Simulation summary

Compound  Method  Remark  Result
crystalline W3VC4 on amorphous ZrO2  r²SCAN  a learned potential made the glass  metal work function after separation from the dielectric 4.099 eV; unrelaxed work of separation 1.449 J m-2
La3Ti deposited on a-HfSiO4  r²SCAN  a learned potential made the glass  metal work function after separation from the dielectric 2.659 eV
largely disordered Cu3Hf deposited on a-ZrO2, with 4.5 interfacial O atoms per nm²  r²SCAN  a learned potential made the glass  metal work function after separation from the dielectric 4.585 eV
Co deposited on a-HfO2  r²SCAN  a learned potential made the glass  metal work function after separation from the dielectric 4.314 eV; unrelaxed work of separation 2.122 J m-2
crystalline Ta3ScN4 deposited on a-ZrO2, with 4.5 interfacial O atoms per nm²  r²SCAN  a learned potential made the glass  metal work function after separation from the dielectric 5.511 eV
crystalline IrTc deposited on a-Al2O3  r²SCAN  a learned potential made the glass  metal work function after separation from the dielectric 5.133 eV; unrelaxed work of separation 1.542 J m-2
largely disordered RhZr deposited on a-HfO2  r²SCAN  a learned potential made the glass  metal work function after separation from the dielectric 3.482 eV; unrelaxed work of separation 3.731 J m-2
Sn3Pt deposited on a-HfO2  r²SCAN  a learned potential made the glass  metal work function after separation from the dielectric 4.233 eV; unrelaxed work of separation 0.486 J m-2
crystalline Hf3ZrC4 deposited on a-HfSiO4, with 4.5 interfacial O atoms per nm²  r²SCAN  a learned potential made the glass  metal work function after separation from the dielectric 4.511 eV
crystalline ZrN deposited on a-Al2O3  r²SCAN  a learned potential made the glass  metal work function after separation from the dielectric 2.267 eV; unrelaxed work of separation 1.824 J m-2
BePt deposited on a-HfSiO4  r²SCAN  a learned potential made the glass  metal work function after separation from the dielectric 4.474 eV; unrelaxed work of separation 1.548 J m-2
Pb3Ru deposited on a-Al2O3  r²SCAN  a learned potential made the glass  metal work function after separation from the dielectric 3.907 eV; unrelaxed work of separation 0.225 J m-2
CoTc on amorphous HfSiO4  r²SCAN  a learned potential made the glass  metal work function after separation from the dielectric 4.444 eV; unrelaxed work of separation 1.320 J m-2
crystalline Ta3AlN4 deposited on a-HfO2, with 4.5 interfacial O atoms per nm²  r²SCAN  a learned potential made the glass  metal work function after separation from the dielectric 6.085 eV
Ni3Sc deposited on a-Al2O3  r²SCAN  a learned potential made the glass  metal work function after separation from the dielectric 3.278 eV; unrelaxed work of separation 2.692 J m-2
crystalline ReZr deposited on a-Al2O3, with 2 interfacial O atoms per nm²  r²SCAN  a learned potential made the glass  metal work function after separation from the dielectric 3.704 eV; unrelaxed work of separation 3.312 J m-2
crystalline Ti3HfN4 on amorphous Al2O3  r²SCAN  a learned potential made the glass  metal work function after separation from the dielectric 2.587 eV; unrelaxed work of separation 1.311 J m-2
crystalline IrTi on amorphous Al2O3 with 2 O/nm² between them  r²SCAN  a learned potential made the glass  metal work function after separation from the dielectric 3.935 eV; unrelaxed work of separation 3.768 J m-2
Ba3Sc deposited on a-HfO2  r²SCAN  a learned potential made the glass  metal work function after separation from the dielectric 2.480 eV
Sb3Sr deposited on a-ZrO2  r²SCAN  a learned potential made the glass  metal work function after separation from the dielectric 2.853 eV; unrelaxed work of separation 1.229 J m-2
Pb3In deposited on a-Al2O3  r²SCAN  a learned potential made the glass  metal work function after separation from the dielectric 3.842 eV; unrelaxed work of separation 0.310 J m-2
TaZn deposited on a-Al2O3  r²SCAN  a learned potential made the glass  metal work function after separation from the dielectric 4.035 eV; unrelaxed work of separation 1.151 J m-2
crystalline Hf3TaC4 on amorphous HfO2  r²SCAN  a learned potential made the glass  metal work function after separation from the dielectric 3.350 eV; unrelaxed work of separation 1.969 J m-2
crystalline Ta3Re on amorphous Al2O3  r²SCAN  a learned potential made the glass  metal work function after separation from the dielectric 4.721 eV; unrelaxed work of separation 3.460 J m-2